DFT results

Calculations on Rb₂CaMgF₆ (Fm-3m) with PET-MAD-S 1.6 (machine-learned potential) yield a formation enthalpy of -3.67 eV per atom.